Computed values

Within DFT-r2SCAN, IrNiO4 (I41md) is found to have an electronic density of states near the Fermi level (within about 0.4 eV) of 0.455 states/eV per atom, a spin polarisation in the vicinity of the Fermi level of 15.61 % and a max. atomic spin moment ms of 1.098 μB.
ZnPtMg (F-43m, No. 216) was studied in MS-PBEl (remark: doubtful), where its electronic density of states near the Fermi level (within about 0.4 eV) equals 0.336 states/eV per atom.
Within DFT-HSE06, Hg at the Ga position in GaTi4C2S (P-6m2, No. 187) (substituted fraction x = 1/4) is found to have an electronic density of states near the Fermi level (within about 0.4 eV) of 0.246 states/eV per atom.
Within DFT-r2SCAN, As at the Se position in Zr3Se2Te4 (P-3m1, No. 164) (substituted fraction x = 1/8) is found to have an electronic density of states near the Fermi level (within about 0.4 eV) of 0.224 states/eV per atom.
Neutral interstitial Sb in Ti2SbS (R3m, No. 160) (52-atom supercell) was studied in r2SCAN+D3(BJ)-ATM, where its electronic density of states near the Fermi level (within about 0.4 eV) equals 0.698 states/eV per atom.
Within r2SCAN+rVV10, Cd substituting for In in In4Ga3AlSe8 (P-42m) (1 in 8) is found to have an electronic density of states near the Fermi level (within about 0.4 eV) of 0.102 states/eV per atom.
Within DFT-HSE06, Cr at the Fe position (next to 4 Fe, 2 Pd and 6 Pt) in PdPt4Fe5 (P2/m, No. 10) (substituted fraction x = 1/20) (remark: doubtful: the cell isn't fully relaxed) is found to have an electronic density of states near the Fermi level (within about 0.4 eV) of 0.256 states/eV per atom, a spin polarisation in the vicinity of the Fermi level of -23.75 %, a total magnetic moment per cell of 75.79 μB and a max. atomic spin moment ms of 3.660 μB.
Si substituting for Sb in AuInSb (F-43m) (1 in 8) was studied in DFT-PBEsol (remark: doubtful), where its electronic density of states near the Fermi level (within about 0.4 eV) equals 0.497 states/eV per atom.